Computed values

- inward diffusion of C at the Al/Ru-terminated RuAl(110) surface, 1.3 C atoms/nm², from its most stable site on the surface to that up to 2.15 Å deep: RPBE on rescaled rev-vdW-DF2 geometries (remark: not checked against measurements) overall energy barrier without zero-point correction 1.35 eV
- AlH(CH3)2* dissociation to Al(CH3)2* and H* on the Al/Co-terminated CoAl(110) surface at a preadsorbed CO coverage of 6.6 nm⁻², 0.91 nm² cell: rev-vdW-DF2 (remark: this method missed its lab check on clean surfaces' barriers; only an estimate, as no saddle converged) forward activation barrier from the adsorbed reactant 0.16 eV, activation barrier for the back reaction starting from separately adsorbed products 0.53 eV, saddle-point energy with respect to the gaseous reactant -1.81 eV, coverage-induced shift of the transition-state energy from its clean-surface value, both relative to the gas phase 0.72 eV
- amorphous In-Ga-Zn oxide (In:Ga:Zn = 2:3:1), O atom (bonded to 2 In and 1 Ga at 1.85 to 2.19 Å), defect-free, quenched sample 3: r2SCAN with semicore states (remark: such values missed their lab check; a learned potential made the glass) ¹⁷O QCC (C_Q) 5.84 MHz
- reconstructed F-terminated amorphous Al2O3, one impact of a neutral 25 eV Ar atom, incident along the normal, on a line that passes 1.32 Å from F 0.7 Å above the top and 1.45 Å from Al 0.5 Å below the top, slab at 0 K, depths below the host's highest atom, negative above it: r2SCAN molecular dynamics (remark: one trajectory, not a mean; a learned potential made the glass) rise in potential energy 1.2 fs into the simulation -0.02 eV, rise in potential energy 7.1 fs into the simulation 0.10 eV, rise in potential energy 13 fs into the simulation 1.09 eV, rise in potential energy 19 fs into the simulation 3.80 eV, rise in potential energy 25.5 fs into the simulation 3.28 eV, rise in potential energy 32.5 fs into the simulation 5.14 eV
- initially bare MgO(100), with O replaced by 2 F at 2.8 per nm², recoil ejection of Mg from the surface, kick along the outward normal to the Mg atom, which has 4 Mg-F bonds to the surface and is outermost, 1.41 nm² cell at 0 K: r2SCAN molecular dynamics (remark: not checked against measurements) estimated outward kinetic energy E_k retained by the magnesium atom after ejection by a recoil of 16.22 eV 0.50 eV, estimated outward kinetic energy E_k retained by the magnesium atom after ejection by a recoil of 19.98 eV 4.75 eV
- a-GaZnO (Ga:Zn = 1:5), O atom (bonded to 1 Ga and 3 Zn; 2.72 Å from the defect) at an O vacancy holding one H (charge -1; as H on metal; the missing O was bonded to 1 Ga and 3 Zn; nearest metals Zn at 1.6 Å, Zn at 2.2 Å, Zn at 2.2 Å, Ga at 2.3 Å and Zn at 3.3 Å): r2SCAN (remark: not checked against measurements; a learned potential made the glass; it may ionize in a larger cell; metals trap two of the electrons, and in HSE06 such forms are almost never as stable as charge +1; without the cell's charged background, about 0.2 eV higher per unit of positive charge; with the core hole its sign may differ) O 1s XPS binding energy shift (initial-state approximation) referenced to the mean of all O sites in the defect-free film -0.20 eV, O 1s binding energy shift without final-state effects, relative to the same atom in the absence of the defect 0.04 eV
- bare Cu(110) surface, reaction ZnEt2 → ZnEt* + Et* (dissociative adsorption), 1.08 nm² cell: RPBE//r2SCAN+rVV10 (remark: r2SCAN+rVV10 missed its lab check on barriers) activation energy from the adsorbed state 0.10 eV, relative energy of the transition state (zero = separated reactants) 0.08 eV, ΔE‡_rev 0.38 eV
- hydroxylated α-cristobalite SiO2(101) (single silanols, 4.9 OH/nm²), adsorbed product of the step O-SnCl* + Sb(SiMe3)3 → O-Sn(Sb(SiMe3)2)* + SiMe3Cl (earlier: SnCl2 binds at O-H and loses Cl as HCl), coverage 0.61 per nm²: r2SCAN on r2SCAN+rVV10 geometries (remark: the product may have lower forms) ΔE_vac (adsorbate-covered minus adsorbate-free surface) -0.36 eV
- near-interface trivalent silicon (two Si back bonds, one O back bond), HfO2 on Si(001), 0.6 Å into the Si from interface 2, the lower (001) face of Si against HfO2, total charge 0, reaction: Si-H + H2O → Si-OH + H2: RPBE + transition-state theory with a kT/h prefactor (remark: one path at one site in one model; not checked against measurements) log10(k_forward [s⁻¹]), ZPE included, at 125 °C -4.4, log10(k_forward [s⁻¹]), ZPE included, at 400 °C 2.9, zero-point-corrected log10 of the reverse reaction rate in s⁻¹ at 125 °C -17.2, zero-point-corrected log10 of the reverse reaction rate in s⁻¹ at 400 °C -4.6
- zinc-blende ZnSe in F-43m, Ge on Zn's site, net spin 1 μB at charge +1 and 0 μB at charge 0: HSE06 (remark: such values missed their lab check) emission bandwidth at 0 K for electron capture by a center of charge +1 0.23 eV, spectral width of the emission at T = 0 K (h⁺ capture, initial q = 0) 0.21 eV
- Si0.5Ge0.5 biaxially strained to match the underlying Si(001) substrate, Ge atom (bonded to 4 Si at 2.39 to 2.40 Å; 3.8 Å from the defect's centre; 0.7 Å into the Si0.5Ge0.5 from the interface) at a Si vacancy (charge -1; spin moment 1 μB; 3.5 Å into the Si0.5Ge0.5 from the interface) in a stack: r2SCAN ΔSCF on HSE06 geometries (remark: atoms' shifts narrowly missed their lab check; one small model of the interface; the mean of any spin-split line) XPS binding-energy shift of Ge 2p from the same atom's defect-free value -0.41 eV
- orthorhombic (Pca2_1) Hf0.5Zr0.5O2(001) ferroelectric capacitor with Mo(110) electrodes at zero bias, 8 cation planes thick, ordered alloy, bcc Mo strained to fit the film, abrupt single-domain model, polarization counted from cubic fluorite, polarized from bottom to top, with one added O atom between cation planes 5 and 6 from the bottom, one per 79 Å², neutral cell: LDA on r2SCAN+rVV10 geometries (remark: not checked against measurements; the added atom left the layer that it was put in; the defect may be spread over several sites; includes a change in the film far from the defect) incorporation energy of the added O relative to O2 at 0 K, uncorrected -4.03 eV
- aqueous [MoO(H3SiO4)(OH)2(H2O)2] complex, octahedral, doublet, ligand bound by 1 O, protonated at O ×3; ligand, in any protonation state: silicate: B3LYP-D4/C-PCM with 12 explicit outer waters ⟨r(Mo–O_lig)⟩ 1.988 Å, mean Mo=O distance 1.684 Å, average Mo–OH bond length 1.965 Å, average Mo–OH₂ bond length 2.362 Å, H-bond count with outer waters (solute as donor) 7, number of H-bonds accepted from outer-shell waters 6
- 4H-SiC, pair made of O in an interstitial position and H in an interstitial position, net spin 1 μB at charge 0 and 0 μB at charge -1, in a metastable form at charge -1: HISS (remark: one charge is never the lowest (negative U)) mass-weighted lattice relaxation ΔQ between the 0 and -1 charge states 2.09 amu^½ Å, maximum displacement of any atom between the q = 0 and q = -1 geometries 0.29 Å
- V_O–N complex near the Al2O3/In0.5Ga0.5As(110) interface, 0.3 Å into the amorphous Al2O3 from interface 1, the upper (110) face of In0.5Ga0.5As against Al2O3: HSE06 (remark: one site in one model; includes a wider rearrangement of the stack; not checked against measurements) energy of reaction for passivation, with the atomic chemical potential fixed by N2 molecules and E_F at the centre of the In0.5Ga0.5As band gap (negative if energy is released) -0.65 eV, passivation reaction energy (negative if exothermic) from NH3, releasing 3/2 H2, Fermi level at mid-gap of In0.5Ga0.5As 0.46 eV
- reaction SiH3CH3* → SiH2CH3* + H* on Si-terminated MnP-type RhSi(011) (axes b < a < c) precovered with 4.4 CH2CHCH2 per nm², 1.58 nm² cell: r2SCAN+rVV10//rev-vdW-DF2 (remark: not checked against measurements) reaction energy at infinite separation of the adsorbed species -0.70 eV